PBEsol run on single S adatom on a MoTe2 monolayer (remark: the same calculation in r2SCAN+rVV10 missed its lab check on barriers) finished: hopping diffusion barrier in the easiest direction = 1.046 eV
DD-PBE0 on HSE06 geometries run on wurtzite AlN (space group P63mc), C on N's site next to Hf on Al's site, charge +1, spin 1/2, about C3v symmetry, nucleus: Al with 3 N at 1.87 to 1.89 Å and 1 C at 1.97 Å, 1.97 Å from the atom with the most spin, mean of 3 alike finished: quadrupole coupling eQVzz/h of ²⁷Al = 2.89 MHz, net spin on the atom (in its Voronoi cell) = 0.005 electrons
RPBE//r2SCAN+rVV10 run on fluorinated anatase TiO2(101), with 5.2 terminal F and 5.2 bridging F per nm², etch step *TiF2 + *O + HF(g) + H2O(g) → *TiF2-F + *O-H + H2O(g), where F is shared with Ti (HF splitting its H-F bond over TiF2 and O, with H2O as the proton's relay), 1.16 nm² cell (remark: not checked against measurements) finished: co-adsorption energy of both molecules before reaction (negative if bound) = 0.01 eV, reaction energy (from the separated reactants to the separated products) = 1.29 eV
r2SCAN+rVV10 run on α-cristobalite SiO2(101) surface with a single-silanol density of 4.9 nm⁻², reaction O-Fe(C5H5)* + N2H4 → O-Fe(NHNH2)* + CpH (co-reactant's ligand exchange; following O-H* + FeCp2 → O-Fe(C5H5)* + CpH; the grafted Fe is bonded to one O and one OH of the surface), surface cell area 1.63 nm² finished: length of the new Fe-N bond in the product = 1.87 Å
PBE0-D3(BJ)/SMD//B3LYP-D4 run on aqueous cleavage of the Si-O bond of Si(OH)3-OGe(OH)3 (a cluster model of SiGe's oxide) by HF with H3PO4, 3 extra explicit H2O, [preassociated etchant] = 1 M, associative mechanism (remark: this method missed its lab check) finished: Gibbs energy barrier at 25 °C (largest rise from the reactants or any minimum reached first) = 53.1 kJ/mol, log10 of the Eyring rate per bond in s⁻¹ (25 °C, 1 mol/L of preassociated etchant) = 3.5
RPBE run on P interface diffusion at the Mo(110) ∥ TiN(111) CSL interface (Ti termination), coincidence-site match of 14:13 surface cells, θ = 0.8°, TiN strain 0.2%, -2.7% (remark: the same calculation in r2SCAN missed its lab check; an idealized interface) finished: segregation energy from its most stable site in bulk Mo (negative if bound) = -0.81 eV
r2SCAN run on a-InGaZnO (In:Ga:Zn = 1:1:2), O atom (bonded to 1 In and 3 Zn; 2.95 Å from the defect) at interstitial H (charge -1; as H on metal; nearest metals Zn at 1.8 Å, Zn at 1.8 Å, Zn at 2.5 Å, Zn at 2.7 Å and In at 3.0 Å) (remark: not checked against measurements; a learned potential made the glass; usually not the lowest form at this charge; without the cell's charged background, about 0.2 eV higher per unit of positive charge; with the core hole its sign may differ) finished: initial-state O 1s binding-energy shift (relative to its element's mean in the defect-free film) = 0.12 eV, initial-state O 1s binding-energy shift (relative to the same atom without the defect) = -0.04 eV
r2SCAN+rVV10 run on supported Ti_3 cluster on NH2- and NH-covered β-Si3N4(10-10) (4.5 and 4.5 per nm², respectively), lowest-energy non-flat-lying structure (remark: may include a change of the surface itself) finished: shortest Ti-Ti distance within the cluster = 2.25 Å, shortest distance to a surface H atom = 2.11 Å, net Bader charge on the cluster = 0.50 e, net Hirshfeld spin moment on the cluster = 5.4 μB, adhesion energy against the free cluster frozen in this shape (positive if bound) = 3.52 eV
r2SCAN-D4//ωB97X-D3(BJ) run on reactant complex of the gas-phase reaction MoH2Cp2 + Si(OH)(CH3)(OSiH3)2 → MoH(OSi(CH3)(OSiH3)2)Cp2 + H2, singlet; second reactant: a molecular model of a silanol beside a methyl; surface modeled: a low-k organosilicate (remark: not checked against measurements) finished: enthalpy at 298 K relative to the separated reactants = -45.4 kJ/mol
HSE06 run on monoclinic hafnium dioxide (space group P2_1/c), La–F complex (La(Hf)–F(O)), charge +1, spin 1/2, on the O site with 3 Hf at a mean 2.08 Å, about C1 symmetry, nucleus: Hf with 7 O at 2.01 to 2.32 Å, 2.11 Å from the atom with the most spin (remark: the isotropic part lacks core polarization) finished: isotropic ¹⁷⁷Hf hyperfine coupling a = -24.5 MHz, axial ¹⁷⁷Hf hyperfine coupling b (A∥ = a + 2b) = 1.19 MHz
r2SCAN run on alpha-aluminium oxide, interstitial Mo atom (Mo(i)), spin magnetic moments of 2 and 3 μB in charge states +4 and +3, respectively (remark: the same atoms are lower as another defect; an unsure charge correction; such energies were too low in their lab check) finished: vertical emission energy if radiative (electron capture at charge +4) = 5.31 eV, vertical photoionization energy (hole release from charge +4) = 1.84 eV
r2SCAN run on indium zinc oxide (amorphous, 2 In per 1 Zn), O atom (bonded to 3 In at 2.02 to 2.13 Å), defect-free quenched configuration #7 (remark: such values missed their lab check; a learned potential made the glass) finished: quadrupole coupling C_Q of ¹⁷O = 4.17 MHz, field-gradient asymmetry η = 0.78